Calculated properties

| Formula | System | Functional | Remark | CTL (+2/0) depth from the CBM, most stable site at each charge [eV] |
|---|---|---|---|---|
| an O vacancy in amorphous InGaZnO4 (cooled at 3 K/ps) | 168-atom sample no. 3 | HSE06 | a learned potential made the glass; not checked against measurements; the RPA puts such levels lower in energy | -0.15 |